[r²SCAN] AuSc3C (space group Imma, No. 74): states at the Fermi level per eV per atom of its element (Sc 3d) = 0.97, states at the Fermi level per eV per atom of its element (Au 5d) = 0.066, states at the Fermi level per eV per atom of its element (C 2p) = 0.12
[r²SCAN] Ir2Rh3Y2B4 (space group Fmmm, No. 69): states at the Fermi level per eV per atom of its element (Y 4d) = 0.60, states at the Fermi level per eV per atom of its element (Rh 4d) = 0.26, states at the Fermi level per eV per atom of its element (Ir 5d) = 0.17, states at the Fermi level per eV per atom of its element (B 2p) = 0.14
[r²SCAN] Be12Mn (space group I4/mmm, No. 139): states at the Fermi level per eV per atom of its element (Mn 3d) = 0.68
[r2SCAN+U+rVV10] V2CsI8 (space group P-1, No. 2): states at the Fermi level per eV per atom of its element (V 3d) = 1.33, states at the Fermi level per eV per atom of its element (I 5p) = 0.45
[r²SCAN] Al2Ru2CaB (space group P4/mmm, No. 123): states at the Fermi level per eV per atom of its element (Ca 3d) = 0.30, states at the Fermi level per eV per atom of its element (Ru 4d) = 0.43, states at the Fermi level per eV per atom of its element (Al 3p) = 0.34, states at the Fermi level per eV per atom of its element (B 2p) = 0.12
[r²SCAN] HfAg3Zn12 (space group P4/mmm): states at the Fermi level per eV per atom of its element (Hf 5d) = 0.87, states at the Fermi level per eV per atom of its element (Ag 4d) = 0.033, states at the Fermi level per eV per atom of its element (Zn 3d) = 0.006
[r²SCAN] VW2Al8 (space group C2/m): states at the Fermi level per eV per atom of its element (V 3d) = 1.11, states at the Fermi level per eV per atom of its element (W 5d) = 0.75, states at the Fermi level per eV per atom of its element (Al 3p) = 0.11
[r²SCAN] Zr6CN2 (space group P-31m, No. 162): states at the Fermi level per eV per atom of its element (Zr 4d) = 0.64, states at the Fermi level per eV per atom of its element (C 2p) = 0.10, states at the Fermi level per eV per atom of its element (N 2p) = 0.066
[r²SCAN] In2AuPd2 (space group P4/mbm, No. 127): states at the Fermi level per eV per atom of its element (Pd 4d) = 0.18, states at the Fermi level per eV per atom of its element (Au 5d) = 0.10, states at the Fermi level per eV per atom of its element (In 5s) = 0.075, states at the Fermi level per eV per atom of its element (In 5p) = 0.42
[r²SCAN] AgInSn2 (space group R3m): states at the Fermi level per eV per atom of its element (Ag 4d) = 0.076, states at the Fermi level per eV per atom of its element (In 5s) = 0.094, states at the Fermi level per eV per atom of its element (In 5p) = 0.32, states at the Fermi level per eV per atom of its element (Sn 5s) = 0.096, states at the Fermi level per eV per atom of its element (Sn 5p) = 0.51
[r²SCAN] Zn4MoTa (space group F-43m, No. 216): states at the Fermi level per eV per atom of its element (Ta 5d) = 0.45, states at the Fermi level per eV per atom of its element (Mo 4d) = 0.93, states at the Fermi level per eV per atom of its element (Zn 3d) = 0.018
[r²SCAN] Fe2YSi3 (space group Cmcm, No. 63): states at the Fermi level per eV per atom of its element (Y 4d) = 0.63, states at the Fermi level per eV per atom of its element (Fe 3d) = 0.77, states at the Fermi level per eV per atom of its element (Si 3p) = 0.15
[r²SCAN] AlPd6Ba2As (space group R-3m, No. 166): states at the Fermi level per eV per atom of its element (Ba 5d) = 0.050, states at the Fermi level per eV per atom of its element (Pd 4d) = 0.10, states at the Fermi level per eV per atom of its element (Al 3p) = 0.038, states at the Fermi level per eV per atom of its element (As 4s) = 0.001, states at the Fermi level per eV per atom of its element (As 4p) = 0.19
[r²SCAN] ordered Ba0.5Ca0.5Pt2 (space group F-43m, No. 216): states at the Fermi level per eV per atom of its element (Ba 5d) = 0.67, states at the Fermi level per eV per atom of its element (Ca 3d) = 0.26, states at the Fermi level per eV per atom of its element (Pt 5d) = 0.57
[r²SCAN] Rh5NbMg4 (space group P4/mmm, No. 123): states at the Fermi level per eV per atom of its element (Nb 4d) = 0.82, states at the Fermi level per eV per atom of its element (Rh 4d) = 0.48
[r²SCAN] Mo5Nb3 (space group Im-3m, No. 229): states at the Fermi level per eV per atom of its element (Nb 4d) = 0.31, states at the Fermi level per eV per atom of its element (Mo 4d) = 0.44
[r²SCAN] Al3Mo (space group C2/m, No. 12): states at the Fermi level per eV per atom of its element (Mo 4d) = 0.037, states at the Fermi level per eV per atom of its element (Al 3p) = 0.015
[r²SCAN] Pt6RhCo5 (space group Immm, No. 71): states at the Fermi level per eV per atom of its element (Co 3d) = 0.56, states at the Fermi level per eV per atom of its element (Rh 4d) = 0.64, states at the Fermi level per eV per atom of its element (Pt 5d) = 0.27
[r²SCAN] Ni3Co2 (space group I4/mmm, No. 139): states at the Fermi level per eV per atom of its element (Co 3d) = 0.80, states at the Fermi level per eV per atom of its element (Ni 3d) = 0.53
[r²SCAN] Ni5BaAs2 (space group Immm, No. 71): states at the Fermi level per eV per atom of its element (Ba 5d) = 0.36, states at the Fermi level per eV per atom of its element (Ni 3d) = 0.82, states at the Fermi level per eV per atom of its element (As 4s) = 0.024, states at the Fermi level per eV per atom of its element (As 4p) = 0.43
[r²SCAN] In4Rh2Hf5 (space group Pbam, No. 55): states at the Fermi level per eV per atom of its element (Hf 5d) = 0.29, states at the Fermi level per eV per atom of its element (Rh 4d) = 0.20, states at the Fermi level per eV per atom of its element (In 5s) = 0.016, states at the Fermi level per eV per atom of its element (In 5p) = 0.11
[r²SCAN] Ir2TaZrLa (space group I-4m2, No. 119): states at the Fermi level per eV per atom of its element (La 5d) = 0.76, states at the Fermi level per eV per atom of its element (La 4f) = 0.066, states at the Fermi level per eV per atom of its element (Zr 4d) = 0.49, states at the Fermi level per eV per atom of its element (Ta 5d) = 0.59, states at the Fermi level per eV per atom of its element (Ir 5d) = 0.18
[r²SCAN] AlGaZn4Pt2 (space group P-6m2, No. 187): states at the Fermi level per eV per atom of its element (Pt 5d) = 0.11, states at the Fermi level per eV per atom of its element (Zn 3d) = 0.007, states at the Fermi level per eV per atom of its element (Ga 4s) = 0.051, states at the Fermi level per eV per atom of its element (Ga 4p) = 0.39, states at the Fermi level per eV per atom of its element (Al 3p) = 0.39
[r²SCAN] Ni2NbB4 (space group Immm, No. 71): states at the Fermi level per eV per atom of its element (Nb 4d) = 0.36, states at the Fermi level per eV per atom of its element (Ni 3d) = 0.76, states at the Fermi level per eV per atom of its element (B 2p) = 0.18
[r²SCAN] Ga5RhZr (space group P4/mmm, No. 123): states at the Fermi level per eV per atom of its element (Zr 4d) = 0.59, states at the Fermi level per eV per atom of its element (Rh 4d) = 0.27, states at the Fermi level per eV per atom of its element (Ga 4s) = 0.062, states at the Fermi level per eV per atom of its element (Ga 4p) = 0.18
[r²SCAN] AlAu6Sc5 (space group Immm, No. 71): states at the Fermi level per eV per atom of its element (Sc 3d) = 0.76, states at the Fermi level per eV per atom of its element (Au 5d) = 0.082, states at the Fermi level per eV per atom of its element (Al 3p) = 0.48
[r²SCAN] Ti2VPd (space group P4/mmm): states at the Fermi level per eV per atom of its element (Ti 3d) = 0.93, states at the Fermi level per eV per atom of its element (V 3d) = 0.83, states at the Fermi level per eV per atom of its element (Pd 4d) = 0.20
[r²SCAN] MgCa4 (space group I4/m, No. 87): states at the Fermi level per eV per atom of its element (Ca 3d) = 0.83
[r²SCAN] Co2CaAs2 (space group P4/nmm, No. 129): states at the Fermi level per eV per atom of its element (Ca 3d) = 0.25, states at the Fermi level per eV per atom of its element (Co 3d) = 0.65, states at the Fermi level per eV per atom of its element (As 4s) = 0.018, states at the Fermi level per eV per atom of its element (As 4p) = 0.27
[r²SCAN] AlZn2PtLa (space group Imm2, No. 44): states at the Fermi level per eV per atom of its element (La 5d) = 0.99, states at the Fermi level per eV per atom of its element (La 4f) = 0.12, states at the Fermi level per eV per atom of its element (Pt 5d) = 0.28, states at the Fermi level per eV per atom of its element (Zn 3d) = 0.013, states at the Fermi level per eV per atom of its element (Al 3p) = 0.65
[r²SCAN] Sn2ZnAgCa (space group I-4m2, No. 119): states at the Fermi level per eV per atom of its element (Ca 3d) = 0.17, states at the Fermi level per eV per atom of its element (Ag 4d) = 0.049, states at the Fermi level per eV per atom of its element (Zn 3d) = 0.006, states at the Fermi level per eV per atom of its element (Sn 5s) = 0.027, states at the Fermi level per eV per atom of its element (Sn 5p) = 0.30
[r²SCAN] Sn3GaPt2Ba2 (space group Cm, No. 8): states at the Fermi level per eV per atom of its element (Ba 5d) = 0.34, states at the Fermi level per eV per atom of its element (Pt 5d) = 0.22, states at the Fermi level per eV per atom of its element (Ga 4s) = 0.073, states at the Fermi level per eV per atom of its element (Ga 4p) = 0.39, states at the Fermi level per eV per atom of its element (Sn 5s) = 0.040, states at the Fermi level per eV per atom of its element (Sn 5p) = 0.37